Simulation summary

Ni4In2SnBi5 (P-42m) by BEEF-vdW -> D(E) averaged from about 0.4 eV below to about 0.4 eV above E$_{F}$ 0.559 states/eV per atom
ordered ZrSe$_{1.5}$Te$_{0.5}$, neutral vacant zirconium site (next to 5 Se and 1 Te) in a sheet, 24-atom cell by hybrid DFT (HSE06) -> theoretical largest eigenvalue gap in the neighborhood of the Fermi level 1.637 eV, theoretical electronic gap between occupied and empty levels 1.637 eV
ordered Mg$_{0.5}$Hg$_{0.5}$SnTe$_{2}$ (P2/m, No. 10), neutral lithium interstitial, 32-atom cell by HSEsol -> D(E) averaged from about 0.4 eV below to about 0.4 eV above E$_{F}$ 0.219 states/eV per atom
Ba5Sr2Ca5 (C2/m), La substituting for Sr, 1 in 6 by hybrid DFT (HSE06) -> D(E) averaged from about 0.4 eV below to about 0.4 eV above E$_{F}$ 1.241 states/eV per atom